Computed values

low-density amorphous InGaZnO4 (4.75 g/cm³), O atom (bonded to 2 In and 1 Zn; 3.90 Å from the defect) at an O vacancy (charge 0; the missing O was bonded to 2 In and 1 Ga; nearest metals In at 1.7 Å, Ga at 1.7 Å, In at 1.8 Å, Zn at 3.4 Å and In at 3.8 Å) by LAK on r2SCAN geometries (remark: such values missed their lab check; a learned potential made the glass; the sign means little, as η is near 1) => ¹⁷O C_Q -3.09 MHz